1. peroxide defect formed by hole self-trapping (charge state +2) in a-InGaZnO4 (cooling rate 270 K/ps), localized within a few Å of an O site at the valence band maximum, originally coordinated by Ga, Zn and In at 1.86, 1.93 and 2.09 Å, respectively: HSE06 (relaxed in HSE06) (remark: a learned potential made the glass; not checked against measurements, and a related check on crystals missed; one site in one model) effective Hubbard correlation energy U of the defect -0.43 eV
2. α-Al2O3 in R-3c, Br on O's site, in the growth that favours it most, with chemical potentials relative to the elements of -1.67 eV for Br and -5.51 eV for O: r2SCAN with HSE06 band edges (remark: not checked against measurements) formation energy (charge +2, Fermi level at VBM) 0.70 eV, formation energy (charge +1, Fermi level at VBM) 1.26 eV, formation energy (charge -1, Fermi level at VBM) 16.87 eV, defect formation energy with E_F halfway between the VBM and CBM 5.31 eV
3. Mo(110), with half a layer of O in threefold hollows (2×1), tricarbonyl(2,3-dimethylbutadiene)ruthenium adsorbed, 1.12 nm² cell: transition-state theory on rev-vdW-DF2//r2SCAN+rVV10 (remark: not checked against measurements; includes a rearrangement of the surface) Arrhenius activation energy of molecular desorption at 250 °C 1.95 eV, log10 k_des (k_des in s⁻¹) for desorption of the intact molecule at 150 °C -2.1, log10 k_des (k_des in s⁻¹) for desorption of the intact molecule at 250 °C 2.4, log10 k_des (k_des in s⁻¹) for desorption of the intact molecule at 350 °C 5.4, log10 k_des (k_des in s⁻¹) for desorption of the intact molecule at 450 °C 7.5
4. reaction Sc(cyclo[C(CH2)CHCHCHCH])(MeCp)2* → Sc(MeCp)2* + cyclo[C(CH2)CHCHCHCH]* on Al/Sc-terminated Al3Sc(111): optB88-vdW//rev-vdW-DF2 (remark: the same calculation in rev-vdW-DF2 missed its lab check; a bond is so stretched that an adsorbate may be little more than its pieces; the path may rise further; the path may not begin at the reactant's pose; only an estimate, as no saddle converged) activation energy from the adsorbed reactant 0.41 eV
5. amorphous GaZnO_x (Ga/Zn = 5/1), O atom (bonded to 3 Ga; 4.00 Å from the defect) at interstitial H (charge -1; as H on metal; nearest metals Ga at 1.6 Å, Ga at 2.4 Å, Ga at 2.9 Å, Ga at 3.0 Å and Zn at 3.1 Å): HSE06 on r2SCAN geometries (remark: such values missed their lab check; a learned potential made the glass; usually not the lowest form at this charge; the sign means little, as η is near 1) ¹⁷O quadrupole coupling constant (C_Q) -5.07 MHz
6. V_O near the a-ZrO2/a-SiO2 interface, 1.5 Å into the amorphous SiO2 from interface 1, total charge +1, reaction: H in the O vacancy → the vacancy + H on a nearby anion: r2SCAN + harmonic transition-state theory (remark: one path at one site in one model; may include a change elsewhere in the stack; only H's modes are counted; no tunnelling; not checked against measurements) factor by which the forward reaction is faster with hydrogen than with deuterium at 125 °C 2.0, factor by which the forward reaction is faster with hydrogen than with deuterium at 400 °C 1.7, hydrogen/deuterium rate ratio of the back reaction at 125 °C 3.9, hydrogen/deuterium rate ratio of the back reaction at 400 °C 2.4
7. gas-phase reaction TiF4(OH2) → TiF4 + H2O: a collision-limit estimate on ωB97M(2)//PBE0-D3(BJ) (remark: not checked against measurements) log10(k∞,max/s⁻¹) at 200 °C 11.0, log10(k∞,max/s⁻¹) at 300 °C 11.8, log10(k∞,max/s⁻¹) at 400 °C 12.4
8. amorphous InGaO_x (In/Ga = 1/1), Ga atom (bonded to 4 O at 1.81 to 1.85 Å), quenched structure 4, no defects: LAK on r2SCAN geometries (remark: such values missed their lab check; a learned potential made the glass) C_Q (e²qQ/h) of ⁷¹Ga 12.6 MHz
9. ionizing collision of an electron with a free InH(OH) molecule producing In(OH) + H⁺ + 2e: CCSD(T)//ωB97X-D3(BJ) (remark: not checked against measurements) thermochemical reaction threshold ΔE(0 K) 14.41 eV
10. a free-standing (010) film of 7 cation layers cut from monoclinic (P21/c) ZrO2, bare: r2SCAN+rVV10 (remark: not checked against measurements) average nearest-neighbour bond length in cation plane 1 counted inwards from the surface (mean of upper and lower faces) 2.092 Å, average nearest-neighbour bond length in cation plane 2 counted inwards from the surface (mean of upper and lower faces) 2.145 Å, average nearest-neighbour bond length in cation plane 3 counted inwards from the surface (mean of upper and lower faces) 2.140 Å, average nearest-neighbour bond length in cation plane 4 counted inwards from the surface (mean of upper and lower faces) 2.143 Å
11. the gas-phase reaction AuCl(C2Me2) → AuCl + butyne, C2Me2: 2-butyne, butyne: 2-butyne: a collision-limit estimate on r2SCAN-D4//PBE0-D3(BJ) (remark: not checked against measurements) log10(k∞,max/s⁻¹) at 200 °C -6.8, log10(k∞,max/s⁻¹) at 300 °C -2.6, log10(k∞,max/s⁻¹) at 400 °C 0.3
12. anatase polymorph of TiO2 with 1 O-site vacancy and substitution of 2 Ti by Gd per 12 formula units, lowest-energy config. found, stress σ = 0, s.g. P1, ideal anatase axes a ≤ b: PBEsol on r2SCAN+rVV10 geometries (remark: not checked against measurements; the anatase cell is partly reconstructed) a-axis Born effective charge averaged over the Ti atoms 5.59 e, mean Born effective charge Z*_bb of Ti 5.23 e, mean Born effective charge Z*_cc of Ti 5.59 e, a-axis Born effective charge averaged over the Gd atoms 4.15 e, mean Born effective charge Z*_bb of Gd 3.98 e, mean Born effective charge Z*_cc of Gd 4.22 e
13. free pair of neutral rubidium and hafnium atoms, lowest state found, E(AB) − E(A) − E(B): scalar-relativistic CCSD(T) (remark: not checked against measurements; lacks spin-orbit coupling, which matters here) interatomic potential energy U(r) at r = 3 Å 0.221 eV
14. HfZrO4 in P-1, Er on Hf's site, an ordered alloy: r2SCAN with HSE06 band edges + a polaron self-interaction correction (remark: a charge may not be stable; such peaks were too low in GaN; this method missed its lab check on levels) luminescence peak if a centre of charge 0 captures an electron radiatively 3.64 eV
15. zinc-blende GaSb in F-43m, Si on Sb's site, charge -1, no free-carrier scattering: r2SCAN + T-matrix and Boltzmann transport (remark: this method missed its lab check on dopants that give free carriers; the defect's scattering is probably a little low) defect concentration giving Δκ_L/κ_L,0 = −10% at 300 K 2.7e+19 cm^-3, defect concentration giving Δκ_L/κ_L,0 = −50% at 300 K 3.4e+20 cm^-3
16. β-phase Si3N4(0001) covered by 6.0 OH and 6.0 NH per nm², reaction O-H* + HfCp(NMe2)3 → O-Hf(NMe2)3* + CpH (HfCp(NMe2)3 = (cyclopentadienyl)tris(dimethylamido)hafnium), slab cell with a surface area of 1.50 nm²: ωB97M-V//r2SCAN+rVV10 (remark: not checked against measurements; the slab has a lower form) reaction energy between isolated reactants and isolated products -0.72 eV